amorphous Ta2O5 with 4.7 OH per nm², reaction MoCl5 → MoCl4* + Cl* at a full inhibitor layer of acetylacetone (enol) (bound by Hacac + OH* → C5H7O2* + H2O; 3.1 per nm²), less one molecule per cell,, 1.27 nm² cell, gas at 10 Pa; transition-state theory on r²SCAN+rVV10 (remark: not checked against measurements; from a constrained structure, not a true saddle; one patch of a glass that a learned potential made; the reference layer relaxed to a lower form; the slab has a lower form; with estimated vibrations); log10 of the prefactor of the reaction from the adsorbed state in s⁻¹ (400 °C): 13.2; log10 of the rate constant of the reaction from the adsorbed state in s⁻¹ (400 °C): 9.4